Calculated properties

| crystal | space group | system | method | remark | substitution energy E_sub [eV] |
|---|---|---|---|---|---|
| VInO4-I | - | Au at the In position (site 1 of 2), 1 out of 4 | GGA-PBEsol | - | 5.50 |
| Au2Mg2Ca | I4/mmm, tetragonal | Sr at the Ca position, 1 out of 5 | r²SCAN | - | -0.06 |
| MgV2O4 | I41/amd | Li substituting for V, 1 in 8 | r2SCAN+D3(BJ)-ATM | doubtful: the reference from which the result counts may be unsound | 0.27 |
| ordered Mg0.75Hg0.25S | P-43m, cubic | Na at the Mg position, 1 out of 12 | HSE | - | 3.18 |
| Na2PdO3 | C2/m | Li substituting for Na (site 2 of 3), 1 in 12 | r2SCAN+SOC | - | -0.83 |
| Y5Sb3 | P63/mcm | Lu substituting for Y (15-fold site), 1 in 20 | r2SCAN+rVV10 | - | 0.38 |
| Al3Pt4MgCa2 | P-4m2, tetragonal | Pb at the Mg position, 1 out of 4 | r2SCAN+SOC | - | 1.44 |
| ordered In0.5Al0.5N | R3m, rhombohedral | C at the N position (next to 1 Al and 3 In), 1 out of 16 | MACE-MPA-0 (machine-learned potential) | - | 2.80 |